formula  symmetry  system  method  result
In<sub>3</sub>Ga<sub>3</sub>Sb<sub>5</sub>As  P3m1  -  optB86b-vdW  calculated energy gap 0.00 eV
ordered ScP<sub>0.25</sub>Sb<sub>0.75</sub>  Cmmm  -  HSE  enthalpy of formation -1.23 eV per atom
Ge3Ga3Sb3SeS2  P31m  +2% uniaxial strain along [11-20]  r²SCAN+D3(BJ)  calculated energy gap 0.67 eV
BiSeBr  P21/m  -  HSE06+D3  ⟨d<sub>NN</sub>⟩ (Se site, 3-fold coordination) 2.819 angstrom